Computed values

| Compound | System | Theory | Remark | Result |
|---|---|---|---|---|
| Hf0.5Zr0.5O2 + 6.25 at.% Ti (cation basis), orthorhombic Pbca, antipolar | epitaxially strained to the (111) plane of the polar phase at 0% biaxial strain, in its own lowest-energy orientation, single Hf15Zr15Ti2O64 SQS | r2SCAN+rVV10 | - | V/N_cation 33.05 Å³; mean in-plane stress (tensile positive) 1.4 GPa |
| amorphous Al2O3 with 7.2 OH per 100 Å² of surface | reaction [C5HF6O2]* + Mo(CO)6 → [C5HF6O2]Mo(CO)5* + CO at a full inhibitor layer of hexafluoroacetylacetone (enol) (bound by Hhfac + OH* → C5HO2F6* + H2O; 2.7 per nm²), less one molecule per cell,, at a gas pressure of 10 Pa, in a 1.11 nm² simulation cell | transition-state theory on optB88-vdW//r2SCAN+rVV10 | not checked against measurements; one patch of a glass that a learned potential made; the slab has a lower form; with estimated vibrations | Arrhenius activation energy of the reaction from the adsorbed state at 250 °C 1.84 eV; log10 of the surface reaction rate constant relative to the adsorbed state, k in s⁻¹, T = 250 °C -5.5; log10 of the reverse rate constant in s⁻¹ at 250 °C 12.1; log10 of the reactive sticking coefficient at 250 °C -16.2 |
| reaction Ru(chd)(CO)3* + O* → Ru(CO)3* + cyclo[CH(O)CH2CH2CHCHCH]* on Ru(10-15) | chd: 1,3-cyclohexadiene | rev-vdW-DF2 | this method puts whole depositions too far uphill | surface reaction energy ΔE, each adsorbate in its own cell -0.33 eV |
| free-standing HfO2 slab (parent phase: polar orthorhombic Pca21, orientation: (011), cation layers: 8) | polar axis [001], coverage of 3 H2O per 37 Å² on each face, with 1 H⁺ per 37 Å² shifted from the positive face to the negative face | r2SCAN on r2SCAN+rVV10 geometries | not checked against measurements; some molecules are loosely bound and turn easily; sensitive to the arrangement of H | vacuum-level shift on going from the negatively to the positively polarised face -0.08 eV |
| otherwise clean Si(001) surface in its 2×1 reconstruction under −3.0% in-plane strain | reaction SiH2Cl* → SiHCl* + H* (decomposition of an adsorbed fragment; the group's H moves to a surface Si atom that is two bonds from its site, and its Si atom bonds to a surface Si atom that is two bonds from its site) at the two atoms of one dimer (Si-SiH2Cl and Si-Cl), surface supercell of 2.22 nm² | r2SCAN+rVV10 | the saddle may be that of another motion | zero-point correction to the activation barrier -0.04 eV |
| zincblende AlN with 8.33% of the cations replaced by Ca and 8.33% of the anions by O | no applied stress, one SQS realization with cell contents Al44Ca4N44O4 | HSE06 on r2SCAN+rVV10 geometries | this method missed its lab check | computed band gap (counting any defect levels) 4.03 eV |
| bare Cu(111) | reaction [C2H3O2]* + Hf(MeCp)2Me(OMe) → Me* + [C2H3O2]Hf(MeCp)2(OMe)* (Hf(MeCp)2Me(OMe) = methoxo(methyl)bis(methylcyclopentadienyl)hafnium) at a full inhibitor layer of acetic acid (bound by AcOH → C2H3O2* + ½ H2; 6.7 per nm²), 1.48 nm² cell, gas at 10 Pa | transition-state theory on rev-vdW-DF2//r2SCAN+rVV10 | not checked against measurements; a higher saddle may lie on the way; a product has no bond to the surface, and might desorb; an unconfirmed saddle; with estimated vibrations | lg(r_net / s⁻¹) per site, competing pathways excluded, T = 150 °C -29.5; lg(r_net / s⁻¹) per site, competing pathways excluded, T = 250 °C -24.5; lg(r_net / s⁻¹) per site, competing pathways excluded, T = 350 °C -21.1 |
| HfCp2Cl2 adsorbed on amorphous Si3N4 with 4.3 NH2 and 4.3 NH per nm² | intact molecule, surface coverage 0.86 nm^-2 | r2SCAN+rVV10 | not checked against measurements; one small patch, and a learned potential made the glass; the surface is metastable, as it has a lower form | energy of adsorption, negative when adsorption is favorable -0.95 eV |
| NH2* + O* -> NH* + OH* on Al/Co-terminated CoAl (110) | - | r2SCAN+rVV10//rev-vdW-DF2 | the same calculation in rev-vdW-DF2 missed its lab check; a lower minimum lies just before the saddle; the slab's lower magnetic state isn't used | ΔE‡ from the separately adsorbed reactants 0.86 eV |
| gas-phase dissociation Si(vinyl)F → Si(vinyl) + F | - | PBE0-D3(BJ)//ωB97X-D3(BJ) | not checked against measurements | bond cleavage energy at 0 K 6.05 eV |
| dissociation of adsorbed AlO into adsorbed Al and O on W(110) | - | rev-vdW-DF2 | this method missed its lab check | activation energy from the adsorbed reactant 0.07 eV |
| amorphous In-Ga-Zn oxide (In:Ga:Zn = 1:3:6) | In atom (bonded to 5 O; 2.57 Å from the defect) at interstitial H (charge +1; as a hydroxyl; nearest metals Ga at 2.4 Å, In at 2.6 Å, In at 2.6 Å, Zn at 2.7 Å and Zn at 2.9 Å) | HSE06 on r2SCAN geometries | such values missed their lab check, which had only other elements; a learned potential made the glass | ¹¹⁵In NQCC (C_Q) 242 MHz |
| P at the Σ3(112)[1-10] symmetric tilt GB in fcc Ir | at interstitial sites, 5.52 atoms nm⁻² of solute | PBEsol + Landauer transport | the same calculation in r2SCAN missed its lab check on pure metals' clean boundaries; the solute changed the boundary's structure; may not be converged | RA_doped − RA_clean 0.071 fΩ m²; resistance-area product 0.634 fΩ m²; average reflection probability R 56.0 %; Landauer G/A 0.8843 ×10¹⁵ S/m² |
| amorphous TiO2 with 4.1 OH per 100 Å² of surface | MoF6 adsorbed, supercell area of 1.46 nm² | r2SCAN+rVV10 | one patch of a glass that a learned potential made | supercell dipole moment change due to adsorption, positive when the positive end points to the vacuum -0.30 e Å; zero-point correction to the adsorption energy, ΔE_ZPE 0.10 eV; adsorption entropy from harmonic vibrational frequencies at 250 °C and 1 bar -195 J/(mol K) |
| an O vacancy near the interface of orthorhombic Hf0.5Zr0.5O2(100) on amorphous SiO2 | 1.8 Å into the orthorhombic Hf0.5Zr0.5O2 from interface 2, total charge +1, reaction: H in the O vacancy → the vacancy + H on a nearby anion | HSE | one path at one site in one model; an end point may not be fully relaxed; may include a change elsewhere in the stack; not checked against measurements | barrier height for the reverse reaction 0.98 eV |
| rutile TiO2 with 1 Al for Ti and 1 interstitial H in 8 formula units | lowest arrangement found, (110) film clamped to the lattice of SnO2, space group P1, the ideal rutile cell's axes a ≤ b | GGA-PBEsol | the same calculation in r2SCAN+rVV10 missed its lab check; the cell is polar, so this may be a frozen ferroelectric's response; r2SCAN+rVV10 missed a lab check of how strain shifts anatase's soft mode; undoped rutile TiO2 comes out much too soft | frequency of the soft mode polarized along a 120 cm^-1; polar soft-mode frequency ωSM along b 55 cm^-1; frequency of the soft mode polarized along c 85 cm^-1; a-axis soft-mode contribution normalized to the a-axis ionic dielectric constant 0.13; soft-mode fraction of the ionic dielectric tensor component ε_ion,bb 0.28; soft-mode fraction of the ionic dielectric constant along c 0.14 |
| low-density amorphous structure of InGaZnO4 at 5.53 grams per cubic centimetre | 11 O atoms (those within 4 Å of the defect) at an O vacancy (charge +2; the missing O was bonded to 3 Ga and 1 Zn; nearest metals Ga at 2.1 Å, Zn at 2.3 Å, Ga at 2.4 Å, Ga at 2.4 Å and Ga at 3.1 Å) | r²SCAN | not checked against measurements; a learned potential made the glass; without the cell's charged background, about 0.2 eV higher per unit of positive charge | average initial-state O 1s core-level binding energy shift relative to the same atoms in the defect-free structure 0.54 eV |
| second intermediate in the aqueous cleavage of the Si-O bond of SiH(OSiH3)2-OSiH3 (a cluster model of hydrogen silsesquioxane) by HF with H3O⁺ | 3 further explicit waters, etchant at 1 mol/L, its parts already together, associative path; at this point: adduct | B3LYP-D4/C-PCM | - | Si-O bond distance (bond to the leaving group) 2.017 Å; new Si–F bond length 1.698 Å; angle θ between the newly formed bond and the bond to the leaving group (LG) 178 deg |
| an isolated pair of neutral Mg and Ta atoms | lowest electronic state found, head-on collision, by centre-of-mass energy | scalar-relativistic LDA | not checked against measurements; lacks spin-orbit coupling, which matters here | classical turning point at 1 eV 2.106 Å; classical turning point at 3 eV 1.915 Å; classical turning point at 10 eV 1.593 Å; classical turning point at 30 eV 1.303 Å; classical turning point at 100 eV 1.011 Å |
| metal-insulator-metal structure with Ru(0001) electrodes and an amorphous Al2O3 dielectric | O atom (bonded to 3 Al at 1.76 to 1.89 Å; 3.7 Å into the amorphous Al2O3 from the electrode's outer plane) in a stack | LAK ΔSCF on r2SCAN geometries | atoms' shifts narrowly missed their lab check; one small model of the interface; the stack has a lower, rebuilt form; the shift's zero is unsure by a few tenths of an eV | O 1s BE shift (reference: mean peak position in amorphous Al2O3, 3–5.5 Å from the metal) 0.39 eV |
| O vacancy with added H near the amorphous Al2O3/amorphous In3GaZn2O8 interface | at a depth of 1.3 Å in amorphous In3GaZn2O8 from interface 1 | r²SCAN | one site in one model; a nearby site is lower; a lower state of another sort isn't counted; a lower structure may be missing; the passivant doesn't stay bonded at the defect; not checked against measurements | energy released on binding a free H atom, with the defect in charge state +2 both before and after 2.33 eV |
| gaseous TiMeF | name: fluoro(methyl)titanium | ωB97M-V//ωB97X-D3(BJ) | - | weight of Ti-centered 4s orbitals in the relaxed anion's excess-electron orbital 57 %; weight of Ti-centered 3d orbitals in the relaxed anion's excess-electron orbital 23 %; portion of the geometry-optimised anion's extra-electron orbital falling outside the shells occupied in the free atoms 17 %; RMS orbital radius of the additional electron in the relaxed negative ion 2.5 Å |
| the aqueous cleavage of the Si-Cl bond of Si(SiH3)3-Cl (a cluster model of silicon after a halogen's etch) by NH3 | 3 further explicit waters, etchant at 1 mol/L, associative path | LC-ωPBE-D3(BJ)/SMD//B3LYP-D4 | this method missed its lab check; no saddle was found, so a constrained structure stands in for it | Gibbs energy at 25 °C of the second transition state, where the silicon–chlorine bond breaks, referenced to infinitely separated reactants 47.3 kJ/mol |
| atomic Co adsorbed on Co/Si-terminated CoSi(100) precovered with 9.4 SiCl per nm² | A = 1.17 nm² | r2SCAN+rVV10//rev-vdW-DF2 | the same calculation in rev-vdW-DF2 missed its lab check on clean surfaces; the energy of spin polarization is rev-vdW-DF2's; the slab's lower magnetic state isn't used | coverage-induced change in adsorption energy from the clean surface (positive if weaker) -1.99 eV |